Simulation summary

Q: What does PBEsol give for a free-standing 0.61 nm diameter [110] nanowire of Ni [Fm-3m] (7 atoms per repeat, 300 K, current along the wire) (remark: not checked against measurements)?
A: The ballistic Landauer conductance is 8.44 G₀, the ballistic conductance per unit cross-sectional area is 2.20 ×10¹⁵ S/m², the ballistic G/A as a fraction of the bulk value is 1.16, the CRTA conductivity divided by the bulk value at identical τ is 1.07 and the ratio of majority-spin to total ballistic conductance is 30 %.

Task: estimate the r2SCAN result for a free-standing 1.16 nm diameter [2-1-10] nanowire of Ti [P63/mmc] (18 atoms per repeat, 300 K, current along the wire) (remark: not checked against measurements; partly reconstructed from the ideal cut; a lower magnetic state may have been missed; magnetic here, unlike the bulk, perhaps spuriously).
Answer: ballistic Landauer conductance 8.44 G₀, ballistic conductance per unit cross-sectional area 0.616 ×10¹⁵ S/m², ballistic G/A as a fraction of the bulk value 1.01, CRTA conductivity divided by the bulk value at identical τ 0.844 and ratio of majority-spin to total ballistic conductance 51 %

Task: estimate the r2SCAN result for a free-standing 0.79 nm diameter [10-10] nanowire of Al3Ir [P63/mmc] (24 atoms per repeat, as Al18Ir6, 300 K, current along the wire) (remark: not checked against measurements).
Answer: ballistic Landauer conductance 3.98 G₀, ballistic conductance per unit cross-sectional area 0.622 ×10¹⁵ S/m², ballistic G/A as a fraction of the bulk value 2.66 and CRTA conductivity divided by the bulk value at identical τ 2.05